| formula | symmetry | system | functional | remark | result |
|---|---|---|---|---|---|
| hexagonal Y3CoAl3Sn2 | P-62m | - | DFT (PBEsol) | - | density of states within about 0.2 eV of the Fermi energy 0.335 states/eV per atom; isotropic shear modulus μ (Hill approximation) 60.70 GPa; VRH Young's modulus 147.2 GPa; single-crystal elastic constant C11 143.1 GPa; single-crystal elastic constant C12 47.41 GPa; single-crystal elastic constant C13 57.10 GPa |
| cubic AuAgSb (110) | F-43m | film thickness 18.2 Å | DFT (r2SCAN) | - | density of states within about 0.2 eV of the Fermi energy 0.383 states/eV per atom |
| orthorhombic PtPd5Cu6 (010) | Cmmm | film thickness 6.3 Å | DFT (PBEsol) | - | density of states within about 0.2 eV of the Fermi energy 1.395 states/eV per atom |
| orthorhombic Ti2VSi3 | Amm2 | - | BLYP | - | density of states within about 0.2 eV of the Fermi energy 0.651 states/eV per atom |
| Fe2Co2Ge | - | (0001) slab, thickness ≈ 12 Å, indices referred to the ordered cell, Ni substituted for the outermost Fe | hybrid DFT (HSE06) | doubtful: the cells may be in different spin or electronic states, so their differences needn't come from the stated change | density of states within about 0.2 eV of the Fermi energy 0.210 states/eV per atom; spin polarisation of the electronic states near the Fermi level 5.16 % |
| hexagonal Y6GaSb2 (10-10) | P-62m | film thickness 21.2 Å | SG4 | - | density of states within about 0.2 eV of the Fermi energy 1.395 states/eV per atom |
| monoclinic SrRuPb2O6 (001) | P2_1/c | film thickness 16.6 Å | vdW-DF-cx | - | density of states within about 0.2 eV of the Fermi energy 0.379 states/eV per atom; spin polarisation of the electronic states near the Fermi level -2.32 %; maximum atom-resolved spin moment 1.083 Bohr magnetons |
| rhombohedral In2Te3 (0001) | R-3c | film thickness 13.3 Å | hybrid DFT (HSE06) | - | density of states within about 0.2 eV of the Fermi energy 0.262 states/eV per atom |
| rhombohedral Hf3ZrCN2 (11-20) | R3m | film thickness 8.0 Å | DFT (PBEsol) | - | density of states within about 0.2 eV of the Fermi energy 0.573 states/eV per atom |
| MgScRhPd | - | (110) slab, about 11 Å thick, with cadmium in place of the outermost magnesium | DFT (r2SCAN) | - | density of states within about 0.2 eV of the Fermi energy 0.398 states/eV per atom |
| TiRhSi | - | (100) slab, approximately 12 Å thick | BEEF-vdW | - | density of states within about 0.2 eV of the Fermi energy 0.765 states/eV per atom |
| Ti3RhPt2 | P4/mmm | - | WC | - | density of states within about 0.2 eV of the Fermi energy 1.135 states/eV per atom |
| monoclinic La5Pt2 (001) | C2/c | film thickness 10.8 Å | DFT (PBEsol) | - | density of states within about 0.2 eV of the Fermi energy 1.286 states/eV per atom |
| cubic NbCoNiAl (110) | F-43m | film thickness 10.4 Å | hybrid DFT (HSE06) | - | density of states within about 0.2 eV of the Fermi energy 0.319 states/eV per atom; spin polarisation of the electronic states near the Fermi level 55.92 %; maximum atom-resolved spin moment 1.766 Bohr magnetons |
| Mn2CoSn | F-43m | (110) surface, 6.3 Å film | DFT (LDA) | - | density of states within about 0.2 eV of the Fermi energy 1.172 states/eV per atom; maximum atom-resolved spin moment 3.455 Bohr magnetons |
| orthorhombic HfAu4Ga | Cmmm | - | TASK | - | density of states within about 0.2 eV of the Fermi energy 0.224 states/eV per atom |